First-principles data

C12H12N10NiO4S2 (P-1, No. 2) by r2SCAN+rVV10 → site moments (Ni) 1.67 μB
Am2O2S (P-3m1, No. 164) by r2SCAN meta-GGA → site moments (Am) 5.44 μB, site moments (O) -0.07 μB, site moments (S) -0.09 μB
LaZrCu2 (P4/mmm) by r2SCAN meta-GGA → site moments (La) 0.19 μB, site moments (Zr) 0.21 μB, site moments (Cu) 0.05 μB
Ni5Pt2 (C2/m) by r2SCAN meta-GGA → site moments (Pt) 0.36 μB